Relaxed structures from a DFT study of Bi on Zn's site in MgZnO2 (Pmc21)

They can include metastable forms and reference structures, such as a clean host or a free molecule. Learned potentials proposed many of the starting structures, and made any amorphous part.

A periodic cell (BiMg16O32Zn15, charge +1), relaxed in r2SCAN:
64
Lattice="-6.5291 5.614 5.1527 -6.5291 5.614 -5.1527 -6.5291 -5.614 5.1527" pbc="T T T"
Mg -6.591 4.572 -2.595
O -8.216 3.727 -1.976
O -4.899 3.795 -2.015
O -9.827 6.526 -1.975
Mg -9.761 0.925 -0.14
Zn -11.428 3.805 -0.096
Mg -6.537 0.985 0.012
Mg -3.259 0.985 0.011
Zn -8.191 3.735 0.002
Zn -4.899 3.738 -0.027
Mg -9.814 6.587 -0.015
Zn -11.428 9.363 0.02
O -11.427 1.854 0.376
O -8.205 1.847 0.587
O -4.898 1.865 0.585
O -6.541 4.633 0.612
O -13.039 4.71 0.6
O -9.816 4.71 0.599
O -11.427 7.486 0.605
O -13.063 10.336 0.591
Mg -9.735 -1.041 2.559
Mg -6.531 -0.943 2.562
Mg -3.266 -0.943 2.563
Zn -14.767 1.869 2.562
Bi -11.429 1.856 2.622
Zn -8.088 1.87 2.562
Zn -4.899 1.874 2.564
Mg -6.524 4.595 2.565
Mg -13.104 4.772 2.565
Mg -9.751 4.772 2.565
Zn -14.696 7.495 2.557
Zn -11.427 7.502 2.586
O -4.899 -1.879 3.081
O -14.663 3.748 3.148
O -8.191 3.748 3.149
O -16.334 6.495 3.053
O -8.11 -1.887 3.176
O -6.5 0.911 3.178
O -4.898 3.737 3.189
O -11.427 3.988 3.219
O -13.075 6.599 3.202
O -9.78 6.599 3.202
O -13.256 0.79 3.286
O -9.601 0.792 3.284
Mg -6.564 -4.688 5.013
Mg -6.512 0.973 5.139
Zn -14.689 3.751 5.138
Zn -8.167 3.751 5.138
Zn -8.135 -1.879 5.155
Zn -11.427 3.821 5.23
Mg -13.124 0.897 5.266
Mg -9.731 0.898 5.264
O -11.428 1.856 5.59
O -8.121 -3.767 5.739
O -14.726 1.881 5.736
O -8.13 1.881 5.735
O -16.321 4.722 5.745
O -9.785 -0.98 5.765
O -13.084 4.724 5.753
O -9.771 4.724 5.754
Zn -11.427 1.863 7.641
Mg -9.802 -1.019 7.717
Zn -14.689 1.881 7.71
O -13.05 0.881 8.205

A periodic cell (BiMg16O32Zn15, charge +2, atomic moments summing to 0.9 μB), relaxed in r2SCAN with forces of up to 0.37 eV/Å left:
64
Lattice="-6.5291 5.614 5.1527 -6.5291 5.614 -5.1527 -6.5291 -5.614 5.1527" pbc="T T T"
Mg -6.577 4.56 -2.611
O -8.197 3.73 -1.98
O -4.899 3.795 -2.005
O -9.819 6.516 -1.971
Mg -9.757 0.925 -0.12
Zn -11.427 3.831 -0.096
Mg -6.533 0.981 0.005
Mg -3.264 0.982 0.006
Zn -8.179 3.736 -0.003
Zn -4.899 3.741 -0.014
Mg -13.038 6.583 -0.008
Mg -9.816 6.583 -0.008
Zn -11.427 9.356 0.001
O -11.428 1.866 0.511
O -8.199 1.851 0.584
O -4.899 1.868 0.587
O -6.541 4.647 0.61
O -13.042 4.697 0.596
O -9.811 4.697 0.596
O -11.427 7.488 0.605
O -13.057 10.333 0.586
Mg -9.749 -1.053 2.542
Zn -14.814 1.893 2.541
Zn -8.04 1.893 2.541
Mg -6.537 -0.951 2.566
Mg -3.259 -0.952 2.565
Bi -11.427 1.847 2.65
Zn -4.898 1.865 2.563
Mg -6.52 4.609 2.568
Mg -13.121 4.76 2.552
Mg -9.736 4.761 2.552
Zn -14.687 7.489 2.564
Zn -11.429 7.504 2.582
O -4.898 -1.892 3.093
O -16.343 6.516 3.07
O -8.129 -1.882 3.173
O -13.2 0.838 3.239
O -9.654 0.839 3.239
O -6.506 0.903 3.182
O -14.668 3.743 3.152
O -8.188 3.743 3.151
O -4.899 3.729 3.176
O -11.428 3.903 3.198
O -13.065 6.581 3.195
O -9.791 6.582 3.195
Mg -6.569 -4.689 5.032
Zn -14.696 3.748 5.142
Zn -8.159 3.748 5.141
Zn -8.146 -1.877 5.15
Mg -13.131 0.902 5.269
Mg -9.724 0.901 5.269
Zn -11.427 3.839 5.274
O -11.427 1.865 5.539
O -8.126 -3.762 5.736
O -14.725 1.878 5.739
O -8.131 1.878 5.739
O -16.327 4.72 5.738
O -9.771 4.717 5.749
O -9.785 -0.967 5.762
O -13.084 4.716 5.75
Zn -11.428 1.862 7.635
Mg -9.807 -1.006 7.721
Zn -14.699 1.877 7.717
O -13.042 0.903 8.222

A periodic cell (BiMg40O80Zn39, charge +3), relaxed in r2SCAN with forces of up to 0.11 eV/Å left:
160
Lattice="13.0582 0 0 6.5291 5.614 -10.3053 6.5291 11.228 5.1527" pbc="T T T"
Mg 6.487 4.5 -7.784
Mg 9.833 4.501 -7.785
Zn 11.613 7.535 -7.783
Zn 17.769 7.534 -7.782
Mg 9.885 10.394 -7.76
Mg 19.492 10.394 -7.762
Mg 13.071 4.635 -7.735
Mg 16.307 4.637 -7.735
Zn 14.688 7.482 -7.728
Mg 13.072 10.283 -7.724
Mg 16.306 10.283 -7.722
Bi 8.161 7.465 -7.443
O 21.217 9.511 -7.174
O 13.063 12.156 -7.154
O 16.316 12.157 -7.154
O 6.391 6.443 -7.138
O 9.93 6.443 -7.14
O 13.08 6.502 -7.1
O 16.298 6.505 -7.1
O 11.409 9.359 -7.146
O 14.688 9.356 -7.138
O 17.969 9.359 -7.145
O 19.581 12.198 -7.109
O 22.858 12.199 -7.109
Zn 8.161 3.703 -5.152
Zn 14.692 3.744 -5.164
O 8.161 7.483 -5.222
Mg 13.067 12.2 -5.172
Mg 16.313 12.2 -5.171
Zn 14.69 14.952 -5.21
Zn 17.965 14.978 -5.179
Zn 24.469 14.979 -5.175
Zn 4.871 3.709 -5.141
Zn 11.452 3.707 -5.138
Mg 6.425 6.494 -5.053
Mg 9.897 6.492 -5.056
Mg 13.086 6.555 -5.128
Mg 16.295 6.558 -5.127
Zn 11.463 9.364 -5.144
Zn 14.688 9.365 -5.142
Zn 17.921 9.366 -5.143
Mg 19.573 12.229 -5.138
Mg 22.865 12.226 -5.138
Zn 21.216 14.981 -5.15
Zn 8.158 9.493 -5.006
O 11.451 7.484 -4.562
O 14.689 7.489 -4.555
O 17.93 7.486 -4.56
O 9.817 10.32 -4.559
O 13.06 10.329 -4.557
O 16.319 10.328 -4.559
O 19.561 10.325 -4.556
O 11.446 13.108 -4.566
O 14.69 13.103 -4.564
O 17.934 13.109 -4.564
O 21.22 13.095 -4.561
O 13.073 15.923 -4.566
O 16.307 15.924 -4.566
O 6.53 4.654 -4.538
O 9.794 4.653 -4.538
O 13.061 4.687 -4.542
O 16.322 4.689 -4.542
O 19.577 15.931 -4.548
O 22.857 15.931 -4.548
Zn 4.899 1.857 -2.588
Zn 8.164 1.855 -2.577
Zn 11.432 1.856 -2.587
Zn 14.693 1.856 -2.623
Mg 6.525 4.604 -2.568
Mg 9.797 4.604 -2.569
Mg 13.063 4.64 -2.58
Mg 16.317 4.642 -2.58
Zn 11.475 7.493 -2.565
Zn 14.687 7.493 -2.57
Zn 17.905 7.497 -2.561
Mg 9.824 10.281 -2.57
Mg 13.068 10.282 -2.577
Mg 16.312 10.282 -2.578
Mg 19.557 10.285 -2.569
Zn 11.42 13.067 -2.58
Zn 14.691 13.074 -2.578
Zn 17.963 13.071 -2.577
Zn 21.224 13.097 -2.573
Zn 8.161 7.468 -2.215
O 8.16 9.364 -2.066
O 4.883 3.737 -1.985
O 8.161 3.739 -1.973
O 11.439 3.736 -1.986
O 14.69 3.721 -1.963
O 6.518 6.512 -2.027
O 9.804 6.511 -2.027
O 13.067 6.509 -1.976
O 16.311 6.512 -1.976
O 11.437 9.361 -1.998
O 14.691 9.366 -1.991
O 17.944 9.364 -1.996
O 9.79 12.137 -1.984
O 19.594 12.141 -1.984
O 13.06 12.152 -1.973
O 16.323 12.153 -1.973
O 11.392 14.951 -1.973
O 14.69 15 -1.99
O 17.985 14.953 -1.97
O 21.219 14.97 -1.986
Mg 3.311 0.922 -0.035
Mg 6.543 0.947 -0.022
Mg 9.78 0.947 -0.021
Mg 13.012 0.921 -0.033
Zn 4.901 3.743 -0.016
Zn 8.164 3.737 0.009
Zn 11.419 3.744 -0.017
Zn 14.691 3.844 -0.031
Mg 6.495 6.538 0
Mg 9.828 6.54 -0.001
Mg 13.066 6.589 -0.013
Mg 16.316 6.59 -0.012
Zn 8.164 9.385 0
Zn 11.441 9.361 -0.001
Zn 14.695 9.36 0.001
Zn 17.945 9.361 0.002
Mg 9.796 12.183 -0.017
Mg 13.06 12.172 0
Mg 16.324 12.172 0.001
Mg 19.591 12.183 -0.018
O 8.161 7.461 0.48
O 4.895 1.857 0.586
O 8.162 1.856 0.6
O 11.429 1.858 0.587
O 3.266 4.699 0.603
O 6.521 4.68 0.609
O 9.802 4.683 0.61
O 13.056 4.698 0.602
O 11.43 7.471 0.574
O 14.691 7.472 0.595
O 17.952 7.471 0.576
O 9.793 10.306 0.571
O 13.061 10.303 0.598
O 16.324 10.304 0.6
O 19.592 10.307 0.572
O 11.425 13.069 0.589
O 14.692 13.073 0.589
O 17.962 13.067 0.59
O 21.222 13.086 0.567
O 1.633 1.86 0.741
Zn 8.16 7.481 2.515
Mg 6.533 10.279 2.546
Mg 9.791 10.279 2.546
Zn 4.912 7.521 2.567
Zn 11.41 7.518 2.564
Zn 14.692 7.527 2.58
Mg 13.062 10.28 2.566
Mg 16.32 10.282 2.569
O 8.162 9.357 3.113
O 11.419 9.388 3.148
O 14.691 9.391 3.172
O 17.963 9.391 3.151
O 9.778 12.148 3.18
O 13.054 12.149 3.173
O 19.608 12.148 3.182
O 16.332 12.151 3.174

A periodic cell (BiMg40O80Zn39, charge +1), relaxed in r2SCAN with forces of up to 0.16 eV/Å left:
160
Lattice="13.0582 0 0 6.5291 5.614 -10.3053 6.5291 11.228 5.1527" pbc="T T T"
Mg 6.476 4.561 -7.736
Mg 9.842 4.563 -7.737
Mg 13.065 4.648 -7.736
Mg 16.312 4.647 -7.735
Bi 8.159 7.482 -7.662
Zn 11.512 7.495 -7.74
Zn 14.69 7.494 -7.735
Zn 17.862 7.493 -7.736
Mg 13.06 10.28 -7.732
Mg 16.321 10.281 -7.73
Mg 9.84 10.388 -7.722
Mg 19.539 10.388 -7.721
O 11.409 9.369 -7.15
O 13.087 6.52 -7.125
O 16.289 6.518 -7.121
O 14.69 9.373 -7.147
O 17.97 9.369 -7.149
O 21.22 9.607 -7.063
O 13.06 12.148 -7.133
O 16.318 12.151 -7.134
O 19.565 12.223 -7.11
O 22.874 12.223 -7.111
O 6.337 6.409 -7.027
O 9.979 6.411 -7.03
Zn 4.882 3.724 -5.158
Zn 11.439 3.728 -5.161
Zn 14.693 3.749 -5.166
Mg 13.072 6.569 -5.157
Mg 16.307 6.57 -5.153
Zn 14.688 9.361 -5.151
Mg 13.064 12.193 -5.159
Mg 16.315 12.195 -5.159
Zn 14.685 14.983 -5.17
Zn 17.95 14.98 -5.166
Zn 21.215 14.984 -5.151
Zn 24.478 14.98 -5.165
Zn 8.158 3.726 -5.137
Zn 11.435 9.36 -5.147
Zn 17.942 9.363 -5.145
Mg 19.579 12.214 -5.139
Mg 22.859 12.213 -5.139
Mg 6.46 6.514 -5.042
Mg 9.86 6.513 -5.043
Zn 8.163 9.435 -5.043
O 8.161 7.464 -4.69
O 13.056 4.699 -4.564
O 16.326 4.699 -4.562
O 14.689 7.483 -4.56
O 13.06 10.32 -4.558
O 16.316 10.321 -4.558
O 11.44 13.105 -4.568
O 14.689 13.108 -4.565
O 17.939 13.105 -4.567
O 21.22 13.101 -4.561
O 19.576 15.934 -4.555
O 22.855 15.934 -4.553
O 6.521 4.645 -4.513
O 9.799 4.644 -4.515
O 11.457 7.488 -4.545
O 17.922 7.49 -4.545
O 9.822 10.334 -4.536
O 19.56 10.332 -4.538
O 13.06 15.944 -4.545
O 16.312 15.943 -4.546
Zn 4.911 1.867 -2.605
Zn 8.165 1.859 -2.576
Zn 11.415 1.867 -2.609
Zn 14.692 1.866 -2.611
Mg 9.8 4.62 -2.55
Mg 13.054 4.657 -2.6
Mg 16.327 4.659 -2.598
Zn 8.161 7.459 -2.622
Zn 11.453 7.486 -2.557
Zn 14.687 7.484 -2.575
Zn 17.929 7.487 -2.558
Mg 9.809 10.264 -2.564
Mg 13.067 10.271 -2.585
Mg 16.314 10.27 -2.585
Mg 19.574 10.266 -2.566
Zn 11.417 13.058 -2.58
Zn 14.693 13.093 -2.574
Zn 17.966 13.061 -2.579
Zn 21.224 13.092 -2.569
Mg 6.525 4.62 -2.55
O 8.162 9.336 -2.05
O 4.879 3.739 -1.98
O 8.163 3.737 -1.971
O 11.445 3.738 -1.979
O 14.691 3.754 -2.032
O 6.53 6.52 -2.021
O 9.793 6.52 -2.02
O 13.066 6.515 -1.966
O 16.313 6.519 -1.966
O 11.441 9.364 -1.991
O 14.691 9.361 -1.986
O 17.942 9.365 -1.991
O 9.787 12.127 -1.976
O 13.066 12.14 -1.98
O 16.318 12.14 -1.98
O 19.597 12.13 -1.978
O 11.384 14.93 -1.987
O 17.992 14.932 -1.989
O 14.688 14.996 -1.984
O 21.218 14.973 -1.996
Mg 3.306 0.924 -0.106
Mg 13.015 0.925 -0.106
Zn 14.692 3.809 -0.078
Mg 6.532 0.961 -0.005
Mg 9.791 0.961 -0.004
Zn 4.89 3.746 0.002
Zn 8.167 3.75 0.011
Zn 11.439 3.745 0.004
Mg 6.53 6.565 -0.032
Mg 9.796 6.565 -0.032
Mg 13.064 6.578 0
Mg 16.32 6.58 0
Zn 8.164 9.335 -0.048
Zn 11.439 9.357 -0.003
Zn 14.695 9.358 0.005
Zn 17.949 9.357 -0.003
Mg 9.793 12.175 -0.007
Mg 13.064 12.173 -0.009
Mg 16.321 12.173 -0.009
Mg 19.593 12.177 -0.01
O 1.632 1.853 0.414
O 4.878 1.856 0.588
O 8.162 1.867 0.586
O 11.444 1.855 0.592
O 3.254 4.699 0.617
O 6.522 4.698 0.597
O 9.807 4.699 0.598
O 13.073 4.698 0.62
O 8.163 7.461 0.559
O 11.421 7.468 0.572
O 14.692 7.475 0.599
O 17.965 7.469 0.572
O 9.785 10.29 0.558
O 13.061 10.306 0.605
O 16.326 10.306 0.605
O 19.601 10.292 0.557
O 11.429 13.071 0.57
O 14.693 13.072 0.588
O 17.956 13.074 0.567
O 21.222 13.092 0.56
Mg 6.539 10.259 2.524
Mg 9.782 10.258 2.524
Zn 4.924 7.515 2.564
Zn 8.158 7.479 2.555
Zn 11.4 7.514 2.563
Zn 14.691 7.517 2.59
Mg 13.055 10.281 2.576
Mg 16.326 10.282 2.576
O 8.16 9.363 3.147
O 9.8 12.13 3.104
O 19.583 12.131 3.105
O 11.411 9.39 3.153
O 14.691 9.395 3.169
O 17.969 9.39 3.154
O 13.056 12.151 3.181
O 16.329 12.151 3.182

A periodic cell (BiMg40O80Zn39, charge +2, atomic moments summing to 0.9 μB), relaxed in r2SCAN with forces of up to 0.15 eV/Å left:
160
Lattice="13.0582 0 0 6.5291 5.614 -10.3053 6.5291 11.228 5.1527" pbc="T T T"
Mg 6.482 4.535 -7.746
Mg 9.837 4.537 -7.746
Mg 13.07 4.642 -7.741
Mg 16.308 4.643 -7.74
Zn 11.57 7.519 -7.748
Zn 14.691 7.494 -7.732
Zn 17.815 7.516 -7.746
Mg 13.069 10.296 -7.737
Mg 16.311 10.295 -7.736
Mg 9.866 10.394 -7.731
Mg 19.511 10.395 -7.729
Bi 8.162 7.468 -7.597
O 13.088 6.511 -7.113
O 16.293 6.511 -7.112
O 11.416 9.371 -7.15
O 14.689 9.371 -7.149
O 17.963 9.369 -7.149
O 21.218 9.55 -7.09
O 13.06 12.16 -7.139
O 16.317 12.161 -7.139
O 19.573 12.218 -7.113
O 22.865 12.217 -7.113
O 6.371 6.437 -7.045
O 9.953 6.439 -7.046
Zn 14.694 3.747 -5.168
Mg 13.068 12.205 -5.163
Mg 16.312 12.204 -5.163
Zn 14.685 14.98 -5.179
Zn 17.949 14.985 -5.172
Zn 21.213 14.991 -5.157
Zn 24.475 14.985 -5.171
Zn 4.875 3.719 -5.149
Zn 8.161 3.718 -5.131
Zn 11.451 3.718 -5.149
Mg 13.082 6.562 -5.142
Mg 16.3 6.564 -5.14
Zn 11.456 9.369 -5.144
Zn 14.689 9.367 -5.15
Zn 17.93 9.369 -5.143
Mg 19.574 12.233 -5.14
Mg 22.864 12.229 -5.14
Mg 6.456 6.515 -5.01
Mg 9.868 6.515 -5.01
Zn 8.162 9.451 -4.992
O 8.162 7.474 -4.746
O 13.062 4.694 -4.553
O 16.322 4.696 -4.551
O 11.463 7.492 -4.557
O 14.69 7.49 -4.559
O 17.92 7.492 -4.556
O 9.824 10.337 -4.556
O 13.066 10.332 -4.559
O 16.316 10.331 -4.56
O 19.559 10.341 -4.556
O 11.444 13.115 -4.566
O 14.69 13.117 -4.56
O 17.935 13.116 -4.564
O 21.22 13.108 -4.566
O 19.573 15.938 -4.556
O 22.855 15.939 -4.555
O 6.52 4.647 -4.525
O 9.804 4.646 -4.526
O 13.064 15.947 -4.54
O 16.307 15.949 -4.54
Zn 4.905 1.864 -2.604
Zn 8.164 1.856 -2.577
Zn 11.423 1.863 -2.606
Zn 14.691 1.862 -2.625
Mg 6.522 4.613 -2.556
Mg 9.801 4.613 -2.556
Mg 13.058 4.651 -2.593
Mg 16.322 4.653 -2.591
Zn 8.16 7.468 -2.615
Zn 11.464 7.492 -2.561
Zn 14.687 7.492 -2.572
Zn 17.918 7.493 -2.56
Mg 9.817 10.276 -2.572
Mg 13.071 10.281 -2.583
Mg 16.312 10.281 -2.585
Mg 19.566 10.28 -2.572
Zn 11.42 13.067 -2.58
Zn 14.694 13.092 -2.572
Zn 17.965 13.07 -2.578
Zn 21.225 13.098 -2.575
O 8.161 9.346 -2.077
O 4.877 3.737 -1.979
O 8.162 3.737 -1.976
O 11.445 3.735 -1.979
O 14.69 3.738 -2
O 6.53 6.523 -2.049
O 9.792 6.523 -2.049
O 13.068 6.513 -1.969
O 16.311 6.516 -1.97
O 11.441 9.367 -2.001
O 14.691 9.367 -1.989
O 17.942 9.369 -2.001
O 9.789 12.136 -1.985
O 19.596 12.14 -1.987
O 13.064 12.151 -1.977
O 16.321 12.15 -1.977
O 11.386 14.947 -1.98
O 17.991 14.949 -1.979
O 14.689 15.004 -1.978
O 21.218 14.975 -1.995
Mg 3.316 0.924 -0.085
Mg 13.005 0.923 -0.084
Zn 14.686 3.85 -0.063
Zn 8.165 9.341 -0.058
Mg 6.535 0.961 -0.012
Mg 9.786 0.962 -0.011
Zn 4.895 3.75 -0.003
Zn 11.428 3.749 -0.003
Zn 8.164 3.75 0.006
Mg 6.528 6.569 -0.048
Mg 9.795 6.568 -0.048
Mg 13.06 6.588 -0.004
Mg 16.322 6.588 -0.004
Zn 11.437 9.363 -0.009
Zn 14.694 9.361 0.002
Zn 17.951 9.365 -0.01
Mg 9.793 12.177 -0.018
Mg 13.062 12.174 -0.006
Mg 16.324 12.173 -0.006
Mg 19.595 12.178 -0.02
O 1.631 1.863 0.547
O 8.162 7.466 0.538
O 4.881 1.86 0.599
O 8.161 1.868 0.593
O 11.44 1.86 0.6
O 3.256 4.699 0.62
O 6.521 4.703 0.591
O 9.804 4.704 0.592
O 13.063 4.701 0.623
O 11.416 7.471 0.564
O 14.691 7.475 0.594
O 17.966 7.473 0.564
O 9.782 10.296 0.553
O 13.059 10.306 0.6
O 16.327 10.306 0.601
O 19.604 10.297 0.553
O 11.425 13.071 0.574
O 14.693 13.072 0.589
O 17.962 13.07 0.573
O 21.223 13.091 0.558
Zn 8.158 7.49 2.535
Mg 6.539 10.267 2.522
Mg 9.781 10.267 2.522
Zn 4.922 7.523 2.555
Zn 11.399 7.521 2.555
Zn 14.692 7.53 2.581
Mg 13.053 10.285 2.57
Mg 16.325 10.286 2.57
O 8.16 9.369 3.143
O 9.788 12.139 3.133
O 19.596 12.139 3.134
O 11.409 9.393 3.151
O 14.689 9.4 3.165
O 17.968 9.395 3.151
O 13.052 12.154 3.179
O 16.333 12.155 3.179

A periodic cell (BiMg16O32Zn15, charge +3), relaxed in HSE06:
64
Lattice="-6.5291 5.614 5.1527 -6.5291 5.614 -5.1527 -6.5291 -5.614 5.1527" pbc="T T T"
Mg -6.559 4.518 -2.632
Mg -9.782 4.674 -2.565
O -8.188 3.741 -1.975
O -4.898 3.784 -1.974
O -9.811 6.525 -1.955
Mg -9.734 0.906 0.003
Mg -6.523 0.971 0
Mg -3.273 0.971 0
Zn -8.158 3.739 -0.006
Zn -4.899 3.727 0.016
Zn -11.428 3.877 -0.01
Mg -13.045 6.598 0.008
Mg -9.81 6.598 0.008
Zn -11.428 9.333 -0.012
O -8.167 1.863 0.587
O -4.898 1.856 0.597
O -13.068 4.702 0.582
O -9.788 4.702 0.582
O -6.532 4.669 0.631
O -11.428 7.482 0.623
O -13.062 10.291 0.581
O -11.428 1.853 0.76
Mg -9.767 -1.096 2.52
Zn -14.863 1.929 2.521
Zn -7.992 1.929 2.521
Mg -13.148 4.766 2.526
Mg -9.708 4.766 2.526
Mg -6.545 -0.94 2.588
Zn -4.898 1.865 2.57
Mg -16.339 4.631 2.599
Mg -6.516 4.631 2.599
Zn -14.689 7.498 2.586
Zn -11.427 7.498 2.594
Bi -11.425 1.861 2.843
O -13.147 0.856 3.123
O -9.706 0.854 3.123
O -11.428 3.854 3.09
O -8.139 -1.873 3.177
O -4.899 -1.876 3.155
O -6.514 0.911 3.198
O -14.666 3.746 3.164
O -8.189 3.746 3.164
O -4.898 3.731 3.173
O -16.345 6.533 3.169
O -13.067 6.569 3.19
O -9.788 6.569 3.19
O -11.428 1.873 5.04
Zn -8.169 -1.875 5.146
Zn -14.686 3.734 5.148
Zn -8.17 3.734 5.148
Mg -6.593 -4.708 5.155
Mg -13.158 0.877 5.21
Mg -9.697 0.878 5.21
Zn -11.428 3.876 5.261
O -8.159 -3.751 5.74
O -16.322 4.677 5.733
O -9.794 -0.944 5.784
O -14.695 1.868 5.757
O -8.16 1.868 5.758
O -13.068 4.699 5.761
O -9.787 4.699 5.761
Zn -14.695 1.883 7.738
Zn -11.427 1.87 8.009
O -13.039 0.919 8.321

A periodic cell (BiMg16O32Zn15, charge +2, net moment 1 μB), relaxed in HSE06 with forces of up to 0.11 eV/Å left:
64
Lattice="-6.5291 5.614 5.1527 -6.5291 5.614 -5.1527 -6.5291 -5.614 5.1527" pbc="T T T"
Mg -6.572 4.557 -2.611
O -8.196 3.738 -1.981
O -4.899 3.787 -2.001
O -9.815 6.522 -1.971
Mg -9.748 0.916 -0.115
Zn -11.428 3.838 -0.098
Mg -6.532 0.978 0
Mg -3.265 0.978 0.001
Zn -8.179 3.736 -0.006
Zn -4.899 3.734 -0.012
Mg -13.042 6.582 -0.006
Mg -9.813 6.582 -0.006
Zn -11.428 9.35 -0.002
O -11.428 1.856 0.527
O -8.197 1.852 0.586
O -4.899 1.863 0.588
O -6.542 4.648 0.607
O -13.043 4.693 0.594
O -9.812 4.693 0.593
O -11.428 7.485 0.605
O -13.058 10.325 0.585
Mg -9.754 -1.057 2.541
Zn -14.815 1.898 2.54
Zn -8.04 1.899 2.54
Mg -13.125 4.763 2.55
Mg -9.73 4.764 2.55
Mg -6.537 -0.946 2.564
Mg -3.26 -0.946 2.563
Zn -4.898 1.866 2.564
Mg -6.519 4.616 2.569
Zn -14.691 7.498 2.562
Zn -11.428 7.502 2.58
Bi -11.427 1.86 2.656
O -4.898 -1.888 3.097
O -16.341 6.521 3.08
O -8.13 -1.876 3.172
O -13.175 0.847 3.228
O -9.68 0.847 3.228
O -6.511 0.908 3.181
O -14.67 3.745 3.152
O -8.185 3.745 3.152
O -4.899 3.731 3.175
O -11.428 3.891 3.184
O -13.068 6.583 3.188
O -9.787 6.583 3.188
Mg -6.577 -4.698 5.038
Zn -8.147 -1.878 5.147
Zn -14.693 3.744 5.141
Zn -8.162 3.744 5.141
Mg -13.122 0.903 5.267
Mg -9.733 0.903 5.267
Zn -11.428 3.824 5.277
O -11.428 1.863 5.567
O -8.129 -3.762 5.738
O -14.718 1.875 5.738
O -8.137 1.875 5.738
O -16.326 4.711 5.738
O -13.079 4.712 5.746
O -9.776 4.712 5.745
O -9.784 -0.966 5.76
Zn -11.427 1.862 7.647
Mg -9.807 -0.998 7.721
Zn -14.693 1.884 7.715
O -13.043 0.907 8.232

A periodic cell (BiMg16O32Zn15, charge +1), relaxed in HSE06:
64
Lattice="-6.5291 5.614 5.1527 -6.5291 5.614 -5.1527 -6.5291 -5.614 5.1527" pbc="T T T"
Mg -6.588 4.578 -2.592
O -8.21 3.727 -1.977
O -4.898 3.79 -2.01
O -9.828 6.529 -1.976
Mg -9.76 0.922 -0.128
Zn -11.427 3.802 -0.097
Mg -6.537 0.979 0.006
Mg -3.26 0.979 0.006
Zn -8.188 3.733 0.001
Zn -4.899 3.738 -0.024
Mg -13.041 6.583 -0.012
Mg -9.814 6.583 -0.012
Zn -11.427 9.36 0.014
O -11.427 1.855 0.391
O -8.199 1.849 0.588
O -4.898 1.866 0.582
O -6.541 4.637 0.611
O -13.04 4.703 0.596
O -9.815 4.703 0.596
O -11.428 7.487 0.605
O -13.064 10.326 0.591
Mg -9.738 -1.035 2.561
Mg -6.533 -0.942 2.564
Mg -3.264 -0.942 2.564
Zn -14.772 1.87 2.563
Bi -11.429 1.862 2.614
Zn -8.084 1.87 2.563
Zn -4.899 1.875 2.561
Mg -6.524 4.606 2.567
Mg -13.103 4.766 2.564
Mg -9.752 4.766 2.564
Zn -14.695 7.498 2.557
Zn -11.427 7.503 2.584
O -4.898 -1.876 3.086
O -14.667 3.745 3.15
O -16.331 6.506 3.064
O -8.116 -1.886 3.176
O -6.498 0.915 3.177
O -8.188 3.745 3.15
O -4.898 3.737 3.184
O -11.427 3.971 3.219
O -13.074 6.597 3.193
O -9.78 6.597 3.193
O -13.238 0.807 3.269
O -9.619 0.808 3.268
Mg -6.565 -4.692 5.025
Zn -14.688 3.746 5.138
Zn -8.168 3.746 5.138
Zn -8.138 -1.881 5.154
Zn -11.427 3.821 5.233
Mg -13.123 0.9 5.255
Mg -9.732 0.901 5.254
O -11.428 1.859 5.602
O -8.126 -3.765 5.741
O -14.724 1.878 5.739
O -8.132 1.878 5.738
O -16.32 4.713 5.743
O -9.785 -0.976 5.763
O -13.083 4.718 5.753
O -9.772 4.718 5.754
Mg -9.802 -1.008 7.719
Zn -14.689 1.884 7.71
Zn -11.427 1.865 7.655
O -13.053 0.892 8.216

A periodic cell (BiMg16O32Zn15, charge +3), relaxed in DD-RSH-CAM with forces of up to 0.27 eV/Å left:
64
Lattice="-6.5291 5.614 5.1527 -6.5291 5.614 -5.1527 -6.5291 -5.614 5.1527" pbc="T T T"
Mg -6.556 4.52 -2.629
Mg -9.783 4.68 -2.564
O -8.186 3.748 -1.982
O -4.899 3.783 -1.977
O -9.809 6.526 -1.951
Mg -9.716 0.89 0.027
Mg -6.518 0.963 -0.005
Mg -3.279 0.963 -0.005
Zn -8.156 3.739 -0.007
Zn -4.899 3.728 0.019
Zn -11.428 3.895 0.003
Mg -13.049 6.595 0.009
Mg -9.806 6.595 0.009
Zn -11.428 9.332 -0.016
O -8.155 1.859 0.585
O -4.898 1.851 0.594
O -13.074 4.708 0.591
O -9.782 4.708 0.592
O -6.532 4.684 0.63
O -11.428 7.474 0.613
O -13.065 10.281 0.593
O -11.428 1.84 0.775
Mg -9.77 -1.095 2.523
Zn -14.863 1.932 2.52
Zn -7.992 1.932 2.52
Mg -13.153 4.769 2.526
Mg -9.703 4.768 2.526
Mg -6.543 -0.934 2.588
Zn -4.899 1.866 2.574
Mg -16.341 4.647 2.597
Mg -6.515 4.647 2.597
Zn -14.696 7.495 2.589
Zn -11.427 7.492 2.589
Bi -11.424 1.864 2.826
O -13.128 0.864 3.106
O -9.726 0.862 3.105
O -11.428 3.836 3.066
O -8.14 -1.866 3.17
O -4.899 -1.868 3.168
O -6.517 0.912 3.202
O -4.898 3.743 3.164
O -14.672 3.753 3.159
O -8.183 3.754 3.159
O -16.344 6.533 3.205
O -13.069 6.563 3.19
O -9.786 6.563 3.19
O -11.428 1.869 4.983
Zn -8.17 -1.875 5.145
Zn -14.682 3.732 5.149
Zn -8.173 3.732 5.148
Mg -6.61 -4.725 5.179
Mg -13.158 0.876 5.185
Mg -9.698 0.876 5.184
Zn -11.427 3.872 5.243
O -8.171 -3.755 5.738
O -16.319 4.667 5.745
O -9.795 -0.929 5.782
O -14.684 1.858 5.752
O -8.171 1.858 5.752
O -13.061 4.697 5.764
O -9.794 4.697 5.764
Zn -14.688 1.881 7.741
Zn -11.427 1.871 8.069
O -13.04 0.919 8.357
